DFT results

When the (10-13) surface of θ-Ni2Si in P63/mmc (no spin) is calculated with DFT-r2SCAN, the γ$_{surf}$ is 2.0 J/m².
When an Os$_{3}$Nd$_{2}$SrSi$_{9}$(110) slab in #8 is calculated with DFT-r2SCAN, the γ$_{surf}$ is 1.5 J/m².
When the (01-12) surface of In4SnS8 in R3m is calculated with r2SCAN+rVV10, the γ$_{surf}$ is 0.4 J/m².
When a LiGeB$_{6}$(110) slab in #64 is calculated with DFT-PBEsol, the γ$_{surf}$ is 2.5 J/m².